First-principles data

Compound	Space group	System	Functional	Result
K2MnI2Cl4	I4/mmm	-	PET-OMat-S (machine-learned potential)	highest zone-center phonon frequency of the computed cell 331.0 cm-1
Sr₂OSe	Cmcm	-	SevenNet-l3i5 (machine-learned potential)	volume per atom 26 A^3/atom
InAg₅	P6̄2m	lead substitutional on indium, 1 out of 6	PBEsol	density of states within about 0.4 eV of the Fermi energy 0.285 states/eV per atom
LaYbO3	Pnma	(100) surface, 9.0 Å film	PBEsol	density of states within about 0.2 eV of the Fermi energy 2.719 states/eV per atom